[r²SCAN] near-interface O interstitial in the m-HfO2(001)/a-SiO2 stack, 0.1 Å into the monoclinic HfO2 from interface 1, bonded to 1 O at charge +2, bonded to 2 Si at charge -2, Fermi level at the VBM of monoclinic HfO2, against O2 molecules (remark: one site in one model; its depth differs with its charge; not checked against measurements): formation energy of the defect with charge q = +1 = 0.59 eV
[r²SCAN] interstitial C atom in the vicinity of the a-Al2O3/a-InGaZn4O7 interface, 1.3 Å into the amorphous Al2O3 from interface 2, bonded to 2 O + 1 Zn at charge +2, bonded to 1 Al + 1 In + 2 O at charge 0, Fermi level at the VBM of amorphous InGaZn4O7, against graphite (remark: one site in one model; includes a wider rearrangement of the stack; not converged with the cell's size; not checked against measurements): formation energy of the defect with charge q = +1 = 2.59 eV, formation energy of the defect with charge q = 0 = 4.26 eV
[HSE06] interstitial H near the interface of amorphous Al2O3 on β-Ga2O3(-201), 0.2 Å into the β-Ga2O3 from interface 1, bonded to 1 O at charge +1, bonded to 3 Al at charge -1, Fermi level at the VBM of β-Ga2O3, against H2 molecules (remark: one site in one model; not checked against measurements): formation energy of the defect with charge q = 0 = 2.72 eV, formation energy of the defect with charge q = -1 = 5.49 eV
[r²SCAN] O interstitial near the o-Hf0.5Zr0.5O2(100)/a-Al2O3 interface, 4.1 Å into the amorphous Al2O3 from interface 1, bonded to 3 Al at charge 0, bonded to 3 Al at charge -2, Fermi level at the VBM of orthorhombic Hf0.5Zr0.5O2, against O2 molecules (remark: one site in one model; not checked against measurements): formation energy of the defect with charge q = -2 = 3.67 eV
[rev-vdW-DF2] atomic O adsorbed on Al/Co-terminated CoAl(110) precovered with 6.6 CO per nm², 0.91 nm² cell (remark: this method missed its lab check on clean surfaces): formation energy w.r.t. H2O(g) + H2(g) = -1.05 eV, coverage-induced change in adsorption energy from the clean surface (positive if weaker) = -0.28 eV
[r²SCAN] interstitial O near the interface of amorphous HfO2 on amorphous InGaZnO4, 0.7 Å into the amorphous InGaZnO4 from interface 2, bonded to 1 Hf + 1 In + 1 O at charge +1, bonded to 2 Hf + 1 In at charge -2, Fermi level at the VBM of amorphous InGaZnO4, against O2 molecules (remark: one site in one model; not checked against measurements): formation energy of the defect with charge q = +1 = -0.65 eV, formation energy of the defect with charge q = 0 = 0.07 eV, formation energy of the defect with charge q = -1 = 1.84 eV
[optB88-vdW//rev-vdW-DF2] CH3CHCCHCCHCH on Co/Si-terminated CoSi2(110) (remark: the same calculation in rev-vdW-DF2 missed its lab check): formation energy w.r.t. CH4(g) + H2(g) = 5.93 eV
[RPBE//rev-vdW-DF2] atomic H adsorbed on Ir(111) precovered with 4.8 I per nm², 1.03 nm² cell (remark: the same calculation in rev-vdW-DF2 missed its lab check on clean surfaces): E_form (ref. H2(g)) = -0.31 eV, coverage-induced change in adsorption energy from the clean surface (positive if weaker) = 0.06 eV